First-principles data

| formula | space group | system | functional | remark | result |
|---|---|---|---|---|---|
| lead mercury telluride PbHgTe2 | Amm2 | external pressure of 4 GPa | r2SCAN+rVV10 | - | volume 29 Å^3/atom |
| scandium tin oxide Sc2Sn2O7 | C2/m | - | r²SCAN | - | formation enthalpy -2.6 eV/atom |
| Zr3GaN | Cmcm | -1% uniaxial strain along [001] | PET-OMAD-S (machine-learned potential) | - | volume 17 Å^3/atom |
| intermetallic FeCo3Ni | Pmm2 | - | HSE | not the ground state | theoretical E_gap 0.0 eV |
| C4H12I4N2 | P-1 | external pressure of 3 GPa | HSE | - | theoretical direct gap E_g,dir 2.688 eV |
| InGeBi | Cm | - | r²SCAN | without LO-TO splitting | highest Γ-point phonon frequency 167 1/cm |
| CdHfSi2O7 | C2 | - | HSE | - | theoretical E_gap 5.5 eV |
| Ir2Pt2Cu3 | C2/m | - | r²SCAN | - | density ρ 16.87 g/cc; mean nearest-neighbour distance 2.612 angstrom; a-axis length 11.51 angstrom; lattice constant b 2.707 angstrom; c lattice constant 6.595 angstrom; conventional unit cell angle β 112.3 ° |
| scandium copper silver oxide Sc2CuAgO4 | P-6m2 | - | GGA-PBEsol | - | lowest zone-center optical phonon frequency (negative if imaginary) 49.91 1/cm; average high-frequency dielectric constant 6.095; directionally averaged long-wavelength refractive index 2.469; n_e − n_o -0.133 |
| magnesium platinum silicide MgPt2Si2 | Cmcm | - | MACE-MPA-0 (machine-learned potential) | - | incompressibility 142 GPa |
| TlSbF6 | R-3 | - | HSE | - | Θ_D (elastic) 135.0 K |
| intermetallic Sc4AuAg2In | R-3m | - | r2SCAN+SOC | - | density of states within about 0.2 eV of the Fermi energy 0.706 states/eV per atom |
| Ca6SnSiNF | F-43m | - | HSE | - | theoretical E_gap 0.6 eV |
| ZnIn4Sb4S | R3m | - | PET-OMat-S (machine-learned potential) | - | lowest zone-center optical phonon frequency (negative if imaginary) -35.19 1/cm |
| LaTaN2O | P4mm | - | WC | - | formation enthalpy -2.2 eV/atom |
| Nb4PbGaC2 | P-6m2 | - | r²SCAN | - | volume 15 Å^3/atom |